At the DFT (LDA) level, AlInN3Sc (P3m1) (uniaxial strain ∥ [1-100]: -1.5%) shows a computed smallest valence-to-conduction band gap at the same k-point of 2.041 eV.